BaPbO3 in Imma, +0.5% uniaxial strain along [100] by r2SCAN → m_e* 0.55 m₀
monoclinic MgZn2O3 in Cm, #8, [100] axis strained uniaxially by +1.6% by PBE (remark: doubtful: the differences between the cells may be largely numerical noise or rounding) → reciprocal of the direction-averaged inverse hole effective mass 0.764 m₀
tetragonal Sc3GaN4 in P4/mmm, #123, +2.4% shear, axes [100] and [001] by SevenNet-l3i5 (machine-learned potential) → strain energy E_s 2.686 meV per atom, σ_shear 3.202 GPa
monoclinic YInN2 in P21/m, #11, (010) in-plane biaxial strain of +3% by r2SCAN → calculated minimum direct band gap 0.727 eV